First-principles data

- cubic WAgO3 [No. 221]: r²SCAN shear modulus 78 GPa, Young's modulus 213 GPa
- orthorhombic Cs2SiO2F2 [No. 62]: r²SCAN bulk modulus 25 GPa
- Ba3Te2O9 [P63/mmc]: r²SCAN formation energy -2.16 eV per atom
- K2Ta4O11 [R-3c], no spin: r²SCAN bulk modulus 189 GPa
- orthorhombic Y3Gd5O12 [No. 24]: r²SCAN density 6.69 g/cm³, energy above competing phases 0 meV/atom, cohesive energy 7.11 eV/atom
- cubic Al2IrRh [No. 225]: r²SCAN volume 13.3 Å³ per atom
- rhombohedral In2Sb4Te [No. 166]: r²SCAN density 6.51 g/cm³, energy above competing phases 82 meV/atom, states at Fermi level 0.21 per eV per atom
- monoclinic GaSeO4F [No. 15]: a calculation of effective masses (r2SCAN on HSE06's structure, without spin-orbit coupling) holes' distance to the next band at their edge 0.33 eV
- Cu3AuBe4 [R3]: r²SCAN density 8.29 g/cm³, energy above competing phases 77 meV/atom, cohesive energy 3.84 eV/atom, states at Fermi level 0.26 per eV per atom
- tetragonal CdAg2GeTe4 [No. 82], (110) facet: r2SCAN+rVV10 surface energy 0.50 J/m²
- Tl3InSb2Te2Se4 [P-3m1]: r²SCAN shear modulus 19 GPa, Young's modulus 50 GPa
- triclinic Ba7SrCaSi12O15C6N20 [No. 1]: PBE0 volume 15.2 Å³ per atom
- tetragonal Zn2Ag7Pd2Ru4Ge2Si [No. 123], spin-orbit: if heavy: r²SCAN phonon-limited resistivity at 300 K along the best direction in r2SCAN, with any correction for spin-orbit coupling 6.14 μΩ cm, ratio of the highest to the lowest resistivity by direction in r2SCAN, with any correction for spin-orbit coupling 14.79, phonon-limited resistivity at 77 K by Ziman's formula in r2SCAN, with any correction for spin-orbit coupling 1.61 μΩ cm, rise of the phonon-limited resistivity with temperature at 300 K in r2SCAN, with any correction for spin-orbit coupling 0.355 % per K, Drude lifetime of the electrons at 300 K in r2SCAN, with any correction for spin-orbit coupling 17.7 fs, plasma energy in r2SCAN, with any correction for spin-orbit coupling 5.56 eV
- orthorhombic Re2VTa2 [No. 63], (001) facet: r²SCAN work function 4.75 eV
- tetragonal BeZnSe2 [No. 122], temperature: 300: Boltzmann equation in r2SCAN+rVV10 mean lattice thermal conductivity in r2SCAN with dispersion forces at 300 K 18.5 W/(m K), lattice thermal conductivity in its worst direction at 300 K by the Boltzmann equation in r2SCAN 18.14 W/(m K), ratio of the best direction's lattice thermal conductivity to the worst's at 300 K by the Boltzmann equation in r2SCAN 1.03, mean width of the phonons, as a share of their frequency, at 300 K by the Boltzmann equation in r2SCAN 0.51 %, share of the lattice thermal conductivity that is tunnelling between modes at 300 K by the Boltzmann equation in r2SCAN 0.91 %
- rhombohedral Sc3CaO4 [No. 166], (01-18) facet: r²SCAN work function 2.66 eV